Simulation summary

Task: estimate the r2SCAN+rVV10 result for the band of the Hf-O stretch of OH bonded to Hf (the 3rd highest in wavenumber of 3 such; 2 modes per cell) at the reacting site before the step Hf-O-H* + HfCl4 → Hf-O-HfCl3* + HCl (earlier: HfCl4 binds at O-H and loses Cl as HCl, then H2O replaces the grafted group's Cl with OH, releasing HCl (three times)) on α-cristobalite SiO2(101) with 4.9 single silanols per nm² (1.6 nm² cell) (remark: not checked against measurements).
Answer: IR intensity per cell with the field normal to the surface 14 km/mol

Q: What does rev-vdW-DF2 give for the band of the scissor of SiH2 bonded to two Ge (one mode per cell) at the reacting site after the step SiH2(g) → SiH2* (at neighbouring atoms of two dimers in one row (bare Ge and bare Ge)) on clean Si(001)-2×1 (2.4 nm² cell) (remark: not checked against measurements; the product may have lower forms)?
A: The IR intensity per cell with the field normal to the surface is 47 km/mol.